When W substituting for Bi in La3BiO (R-3m) (1 in 7) is calculated with PET-MAD-S 1.6 (machine-learned potential), the substitution energy E_sub is 3.6 eV.

We ran GGA-PBEsol on a substitutional Ni impurity at the Rh site in orthorhombic NbRhAs2 (Pnma) (1/8 substitution) and found that its substitution energy E_sub is 0.3 eV.

We ran LDA on a substitutional Cl impurity at the O site (next to 2 Ti) in trigonal Ba3Ti2PbO9 (P-3m1) (1/18 substitution) (remark: doubtful: it includes the strain energy of another functional's geometry) and found that its substitution energy E_sub is 2.8 eV.

When Pb substituting for Si in Ti5Si2Bi (Fmmm) (1 in 8) is calculated with PET-OMat-S (machine-learned potential), the substitution energy E_sub is 2.6 eV.

When a substitutional Mo impurity at the Zr site (site 1 of 3) in hexagonal HfZr5N6 (P-6m2) (1/20 substitution) is calculated with PET-OMAD-S (machine-learned potential), the substitution energy E_sub is 3.0 eV.

We ran GGA-PBEsol on a substitutional Cd impurity at the Cu site in hexagonal ZrAuCu (P-6m2) (1/12 substitution) and found that its substitution energy E_sub is 0.1 eV.

We ran r²SCAN on a substitutional Sc impurity at the Y site in tetragonal YNiAl5 (P4/mmm) (1/4 substitution) and found that its substitution energy E_sub is -0.1 eV.

We ran GGA-PBEsol on a substitutional Ga impurity at the Hg site in tetragonal Ba2Hg (I4/mmm) (1/9 substitution) and found that its substitution energy E_sub is 0.3 eV.

When a substitutional Ge impurity at the In site (site 1 of 2) in tetragonal InGaAs2 (I-42m) (1/8 substitution) is calculated with LDA (remark: doubtful: it includes the strain energy of another functional's geometry), the substitution energy E_sub is 0.9 eV.

We ran GGA-PBEsol on a substitutional As impurity at the Ti site in cubic dititanium carbide (1/32 substitution) and found that its substitution energy E_sub is 3.0 eV.

We ran SCAN+rVV10 on a substitutional Te impurity at the Pt site in 1T-platinum diselenide (1/9 substitution) and found that its substitution energy E_sub is 2.0 eV.

When a substitutional Ir impurity at the Zn site in chalcopyrite zinc germanium phosphide (1/8 substitution) is calculated with PET-OMat-S+D3(BJ) (machine-learned potential), the substitution energy E_sub is 1.1 eV.